[HISS] OH-treated Ga dangling bond (N3 back-bonded) near the Si3N4/Al0.25Ga0.75N interface on the polar faces, 0.6 Å deep in Al0.25Ga0.75N, measured from interface 1, its cation face (0001) adjoining Si3N4 (remark: one site in one model; the site was built around H, so may be tight; a lower structure may be missing; the passivant also bonds to other atoms; its depth differs with its charge; not checked against measurements): passivation reaction energy (negative if exothermic) exchanging atoms with O2 molecules and H2 molecules (Fermi level at mid-gap of Al0.25Ga0.75N) = -4.22 eV, passivation reaction energy (negative if exothermic) from H2O, releasing 1/2 H2 (Fermi level at mid-gap of Al0.25Ga0.75N) = -1.46 eV
[r²SCAN] N vacancy with added OH near the interface of Si3N4 on the polar faces of GaN, 1.2 Å into amorphous Si3N4 from interface 1 (Ga face, (0001), of GaN) (remark: one site in one model; the passivant doesn't stay bonded at the defect; not checked against measurements): passivation reaction energy (negative if exothermic) exchanging atoms with O2 molecules and H2 molecules (Fermi level at mid-gap of GaN) = -6.01 eV, passivation reaction energy (negative if exothermic) from H2O, releasing 1/2 H2 (Fermi level at mid-gap of GaN) = -3.53 eV
[HISS] Ga dangling bond (backed by three N) with added OH near the interface of HfO2 on GaN(0001), at a depth of 0.7 Å in GaN, measured from interface 1 between its Ga face (0001) and HfO2 (remark: one site in one model; the site was built around H, so may be tight; a lower structure may be missing; the passivant also bonds to other atoms; its depth differs with its charge; not checked against measurements): passivation reaction energy (negative if exothermic) exchanging atoms with O2 molecules and H2 molecules (Fermi level at mid-gap of GaN) = -3.45 eV, passivation reaction energy (negative if exothermic) from H2O, releasing 1/2 H2 (Fermi level at mid-gap of GaN) = -0.70 eV
[r²SCAN] a Ge dangling bond (backed by three Ge) with added OH near the interface of GeO2 on Ge(001), 1.5 Å into the Ge from interface 2 (remark: one site in one model; the site was built around H, so may be tight; a lower structure may be missing; not checked against measurements): passivation reaction energy (negative if exothermic) exchanging atoms with O2 molecules and H2 molecules (Fermi level at mid-gap of Ge) = -3.00 eV, passivation reaction energy (negative if exothermic) from H2O, releasing 1/2 H2 (Fermi level at mid-gap of Ge) = -0.51 eV